{"formula": "Ga8BiAs7", "sg": "F-43m, cubic", "case": "interstitial hydrogen (H_i)", "xc": "r2SCAN, against HSE06's band edges", "donor ionization energy [eV]": 0.19, "energy separation between the deepest defect level and the nearest band edge [eV]": 0.19, "acceptor energy level E_A measured from the top of the valence band [eV]": 0.38, "ΔE_form(H_i, q = +1) at the VBM [eV]": 1.65}
{"formula": "Ni2PtGa", "sg": "I-4m2", "xc": "r2SCAN", "formation energy per atom [eV per atom]": -0.4}
{"formula": "TiMnAl", "sg": "Imma, orthorhombic", "xc": "r2SCAN", "maximum atomic magnetic moment μ_max [μ_B]": 3.09, "saturation magnetic polarisation J_s [T]": 0.42, "Fermi-level spin polarization magnitude [%]": 29}
{"formula": "Ba2HfSe4", "sg": "P42/ncm", "xc": "HSE06", "calculated band-gap energy [eV]": 1.4}
{"formula": "WMo2Al8", "sg": "C2/m, monoclinic", "case": "(113) surface", "xc": "r2SCAN", "specific surface energy [J/m²]": 1.8}
{"formula": "CsSc3Ru2Sn", "sg": "P4/nmm, tetragonal", "xc": "r2SCAN", "formation energy per atom [eV per atom]": -0.5}
{"formula": "Ge2SiO6", "sg": "Ibam, orthorhombic", "xc": "HSE06", "calculated minimum direct energy gap [eV]": 5.98, "calculated E_g^SOC [eV]": 5.94}
{"formula": "OsC2O2I2", "sg": "P-1", "xc": "r2SCAN+rVV10", "calculated band-gap energy [eV]": 2.5}
{"formula": "Ba2HgO3", "sg": "Immm, orthorhombic", "xc": "r2SCAN", "shear modulus [GPa]": 23, "elastic modulus (E) [GPa]": 62}
{"formula": "NbGeSb", "sg": "P4/nmm, tetragonal", "xc": "r2SCAN", "theoretical density [g/cc]": 8.31, "ΔE vs. competing phases [meV atom⁻¹]": -47}
{"formula": "W32Mo2N35", "sg": "Cmmm", "xc": "r2SCAN", "mean atomic volume [A^3/atom]": 11}
{"formula": "LiLa3SnTe3", "sg": "Pm-3m, cubic", "xc": "r2SCAN+rVV10", "bulk elastic modulus [GPa]": 49}